DFT results

## ordinary C–C bond in the vicinity of the interface of SiO$_2$ with the polar surfaces of 4H-SiC (model 4), 1.1 Å into the 4H-SiC from interface 1, the Si face, (0001), of 4H-SiC against SiO2, total charge 0, reaction: C-C + H2 → C-H + H-C
DFT-HSE06 results
remark: one path at one site in one model; not checked against measurements
forward activation energy: 3.42 eV
backward barrier: 3.75 eV
reaction energy: -0.33 eV